compound & space group & method & calculated energy gap [eV] \\
\hline
monoclinic Sr$_{2}$Ge$_{2}$Si & C2/m, No. 12 & hybrid DFT (HSE06) & 0.00 \\
triclinic C$_{6}$H$_{4}$CuN$_{5}$ & P$\bar{1}$, No. 2 & hybrid DFT (HSE06) & 3.05 \\
trigonal hafnium zirconium oxide HfZrO & P3m1, No. 156 & hybrid DFT (HSE06) & 0.00 \\
monoclinic MgSiAsP & Cc, No. 9 & GW (G0W0@r2SCAN) & 2.22 \\
orthorhombic sodium silver technetium fluoride Na$_{2}$AgTcF$_{8}$ & Cmmm, No. 65 & hybrid DFT (HSE06) & 2.10 \\
cubic silver selenide Ag$_{7}$Se & Fm$\bar{3}$m, No. 225 & DFT (r2SCAN) & 0.00 \\
monoclinic Tl$_{2}$HfI$_{4}$Cl$_{2}$ & C2/m, No. 12 & hybrid DFT (HSE06) & 2.92 \\
Cu2HgCl4 & P-42m & hybrid DFT (HSE06) & 1.48 \\
BaMgSnS4 & Fdd2 & hybrid DFT (HSE06) & 3.69 \\
trigonal potassium manganese tin bromide K$_{3}$Mn$_{2}$SnBr$_{9}$ & P$\bar{3}$m1, No. 164 & hybrid DFT (HSE06) & 3.02 \\
stillwellite-type SrBPO$_{5}$ & - & DFT (r2SCAN) & 6.28 \\
trigonal barium manganese fluoride BaMn$_{2}$F$_{6}$ & P$\bar{3}$1m, No. 162 & hybrid DFT (HSE06) & 4.60 \\